Calculated properties

Formula	Space group	Theory	Remark	Energy of mixing from Sr2LaFe3O9 and Sr2LaRu3O9 in the P-3m1 structure [meV/atom]
Ru2FeLaSr2O9	P-3m1	HSE06	doubtful: the cell and its end members may not have kept one structure	-68.62